DFT results

With HSE06@PBE, we obtain for Al4Sb3P (space group P-43m) (-3% biaxial strain in the (001) plane, other dimensions held) a theoretical energy band gap of 1.3 eV.

Calculations on cubic perovskite TiPbO3 with r²SCAN yield a theoretical energy band gap of 2.0 eV.

With PBE0@PBE, we obtain for Mg2C (space group Fm-3m) (-3.6% uniaxial strain along [001], other dimensions held) a theoretical energy band gap of 1.9 eV.

Calculations on ZrZn2Ga (space group P4/mmm) with revPBE yield a theoretical energy band gap of 0.0 eV.

Calculations on BiCs2SbTe4 (space group C2/m) with PBEsol yield a theoretical energy band gap of 0.8 eV.

Calculations on a 2D sheet of ordered WS1.5Se0.5 with PBEsol yield a theoretical energy band gap of 1.8 eV.

With HSE06@PBE, we obtain for LiBiO3 (space group R-3c) a theoretical energy band gap of 1.5 eV. Experiment gives LiBiO3 (Pccn) an optical gap of 1.8 eV (diffuse reflectance).

Calculations on Be3Hg2S4Se (space group R3m) with r²SCAN yield a theoretical energy band gap of 0.0 eV.